First-principles data

Formula & Space group & Theory & Remark & Alloy formation enthalpy from the Pm parent compounds ZrTiH2 and HfTiH2 [meV atom⁻¹] \\
\hline
HfZr2Ti3H6 & Pm & GGA-PBEsol & doubtful: it includes the strain energy of another functional's geometry & 1.335 \\